{"compound": "the gas-phase dissociation IrF2(OH) → IrF(OH) + F", "method": "ωB97M-V//ωB97X-D3(BJ)", "remark": "not checked against measurements", "D_0 [eV]": 3.37}
{"compound": "elemental ruthenium (Ru)", "space_group": "P63/mmc", "system": "cleavage along a (0001) plane doped with S at Ru sites, Γ_S = 3.95 nm⁻² (1 per 4 primitive 2D cells), cell charge q = 0, cleaved between atomic planes spaced by 2.13 Å", "method": "r2SCAN", "rigid decohesion energy at an opening of 2.2 Å [J/m^2]": 4.004, "unrelaxed W_sep at large separation [J/m^2]": 4.409}
{"compound": "the gas-phase dissociation SiEt → Si + C2H5", "method": "PBE0-D3(BJ)//ωB97X-D3(BJ)", "remark": "not checked against measurements", "D_0 [eV]": 2.77}
{"compound": "cleavage of bromine from surface-bound SiH2Br2, with SiH2Br and Br both staying adsorbed, on Mo3Si(110) terminated by silicon", "method": "harmonic transition-state theory on optB88-vdW//rev-vdW-DF2", "remark": "the same calculation in rev-vdW-DF2 missed its lab check on barriers; it probably has a faster way to split", "log10 of the forward rate coefficient in s⁻¹ at 200 °C": 10.1, "log10 of the forward rate coefficient in s⁻¹ at 300 °C": 10.5, "log10 of the forward rate coefficient in s⁻¹ at 400 °C": 10.8, "log10 of the reverse rate coefficient in s⁻¹ per surface site at 300 °C, for unit coverages of the reacting species": 8.7, "log10 of the reaction probability per gas-surface collision at 300 °C": 0.0}
{"compound": "antipolar orthorhombic (Pbca) Hf0.5Zr0.5O2 doped with 6.25 cat.% Sc, charge-compensated by oxygen vacancies on 1.56% of the O sites", "system": "+1% biaxial strain relative to the polar phase's (001) plane, lowest-energy orientation for this phase, one Hf15Zr15Sc2O63 SQS cell", "method": "HSE06 on r²SCAN+rVV10 geometries", "remark": "not checked against measurements", "film energy relative to the polar orthorhombic phase (Pca2_1) film [meV per formula unit]": -9.4}
{"compound": "silicon (111) surface with one CH3 bonded to every outermost atom", "system": "surface C atom (bonded to 3 H and Si; level with the surface's top heavy atom; one of 9 alike)", "method": "HSE06 ΔSCF on r²SCAN+rVV10 geometries", "C 1s photoelectron peak position on a vacuum-referenced binding-energy scale calibrated with one experimental line [eV]": 288.10}
{"compound": "gas-phase dissociative electron attachment e⁻ + TiCp(NMe2)3 → Ti(NMe2)3 + Cp⁻", "method": "B2GP-PLYP-D3(BJ)//ωB97X-D3(BJ)", "remark": "not checked against measurements", "thermodynamic energy threshold E_thr at 0 K [eV]": 1.92}
{"compound": "tetragonal (P42/nmc) Hf0.5Zr0.5O2 with Lu on 6.25% of the cation sites and compensating vacancies on 1.56% of the O sites", "system": "clamped to the polar phase's (001) plane at +2% biaxial strain, in its own lowest orientation, one quasi-random Hf15Zr15Lu2O63 cell", "method": "HSE06 on r²SCAN+rVV10 geometries", "remark": "not checked against measurements; the tetragonal cell is distorted, and is tetragonal only on average", "theoretical energy gap (counting any defect levels) [eV]": 5.57}
{"compound": "Si replacing Al at the (101)[010] STGB in θ-CuAl2", "system": "one solute per 0.92 nm² of boundary area", "method": "PBEsol", "remark": "not checked against measurements; a lower structure of the clean boundary exists", "Rice-Wang strengthening energy per solute atom (positive = strengthening, negative = embrittling), solute in its most stable site on either fracture surface [eV]": -0.18}
{"compound": "monoclinic HfO2", "space_group": "P21/c", "system": "interstitial Co, charge 0, spin 1/2, about C1 symmetry, nucleus: Co with 4 O at 1.92 to 2.16 Å and 5 Hf at 2.60 to 2.75 Å, part of the defect and with the most spin", "method": "DD-PBE0 on HSE06 geometries", "remark": "not checked against measurements", "⁵⁹Co nuclear quadrupole coupling constant [MHz]": 118}
{"compound": "amorphous In-Ga-Zn oxide (In:Ga:Zn = 5:1:6)", "system": "Zn atom (bonded to 3 O and 1 H; to 4 O without the defect; 1.74 Å from the defect) at interstitial H (charge -1; as H on metal; nearest metals Zn at 1.7 Å, Zn at 1.7 Å, Zn at 1.8 Å, In at 2.9 Å and Zn at 3.3 Å)", "method": "LAK on r²SCAN geometries", "remark": "such values missed their lab check; a learned potential made the glass; usually not the lowest form at this charge; includes a lasting rearrangement of the glass", "electric quadrupole interaction constant C_Q(⁶⁷Zn) [MHz]": 23.8}
{"compound": "Si–O bond cleavage in the silicon oxynitride cluster model Si(OSiH3)2(NH2)-OSiH3 by HF together with H3O⁺ in aqueous solution", "system": "explicit solvation by 3 extra waters, 1 molar etchant in preassociated form, associative channel", "method": "LC-ωPBE-D3(BJ)/SMD//B3LYP-D4", "remark": "this method missed its lab check", "Gibbs energy change ΔG for forming the prereaction complex from the separated reactants at 25 °C [kJ mol⁻¹]": -6.7, "ΔG‡(TS1) relative to separated reactants (Si–F formation + 2 H transfers, 25 °C) [kJ mol⁻¹]": 4.0, "free energy of intermediate 1 (adduct) at 25 °C with respect to the separated reactants [kJ mol⁻¹]": -40.1, "ΔG‡(TS2) with respect to the separated reactants for Si–O bond formation at 25 °C [kJ mol⁻¹]": 0.5, "free energy of intermediate 2 (an adduct) with respect to the isolated reactants at 25 °C [kJ mol⁻¹]": -13.7, "relative free energy ΔG of the adduct INT3 at 25 °C with the separated reactants as reference [kJ mol⁻¹]": -22.5}
{"compound": "α-germanium(II) selenide", "system": "Si atom occupying a Se lattice site", "method": "HSE06", "remark": "a further charge may be stable", "highest thermodynamically stable charge state [e]": 0.00, "lowest stable defect charge state [e]": -2}
{"compound": "cleavage of chlorine from surface-bound SiCl3, with SiCl2 and Cl both staying adsorbed, on Mo5Si3(110) terminated by silicon", "method": "optB88-vdW//rev-vdW-DF2", "remark": "not checked against measurements", "reaction energy with each species adsorbed separately [eV]": -0.83}
{"compound": "α-quartz SiO2", "space_group": "P3221", "system": "Ge on Si's site, charge -1, spin 1/2, about C1 symmetry, nucleus: O with 1 Si at 1.59 Å and 1 Ge at 1.88 Å, 1.88 Å from the atom with the most spin, mean of 2 alike", "method": "DD-PBE0 on HSE06 geometries", "remark": "a lower, rearranged state exists", "¹⁷O Fermi contact term [MHz]": -143, "anisotropic ¹⁷O hyperfine coupling constant b (A∥ = a + 2b) [MHz]": -31.9, "Voronoi atomic spin population ρ [electrons]": 0.192}
{"compound": "CHFCl⁻ formation by electron attachment to gas-phase CHFClBr with loss of a neutral bromine atom", "method": "r²SCAN-D4//ωB97X-D3(BJ)", "remark": "not checked against measurements", "thermodynamic energy threshold E_thr at 0 K [eV]": 1.71}